crystal & symmetry & case & functional & remark & result \\
\hline
barium hexafluorosilicate & R$\bar{3}$m & - & r2SCANh & - & calculated band gap 9.75 eV \\
Tl$_{4}$CdP$_{4}$S & R3m & 0.5 GPa & SevenNet-l3i5 (machine-learned potential) & without LO-TO splitting & top zone-centre optical mode 308 cm^-1 \\
Mg3ZnO4 & Pmmm & -1.2% biaxial strain in the (001) plane & DFT (r2SCAN) & - & maximum first-shell bond length around magnesium 2.106 Å; ε$_{zz}$ (z normal to the (001) plane) 0.666 % \\
boron sulfide & Cmc2$_{1}$ & +1% axial strain in the [100] direction & DFT-LDA & - & strain energy per atom 0.691 meV per atom; uniaxial stress σ (positive in tension) 1.714 GPa \\
hydrogen & P6$_{3}$/mmc & - & sX-LDA & without LO-TO splitting & top zone-centre optical mode 4451 cm^-1 \\
Gd2MnFe2 & Immm & at 5 GPa & DFT (PBEsol) & - & net magnetic moment μ 2.64 Bohr magnetons per atom \\
ZnRhIrTa & I$\bar{4}$m2 & - & DFT (PBEsol) & - & Debye temperature from elastic constants 345.9 K \\
AlGa$_{2}$AsSe$_{2}$S & Cm & - & MS2 & - & E$_{f}$ -0.67 eV/atom \\